Calculated properties

[r²SCAN with the gap of HSE06, with independent particles] Cu2ZnSiSeS3 [Cm]: highest principal refractive index n_max (1550 nm) = 2.63